At the B3LYP-D4/C-PCM with no outer waters level, [TaF4(OH)2]⁻ dissolved in water (octahedral, singlet) shows a smallest bond length between Ta and F of 1.951 Å, a Ta–F bond length (max) of 1.966 Å and a bond distance between tantalum and the hydroxyl oxygen of 1.937 Å.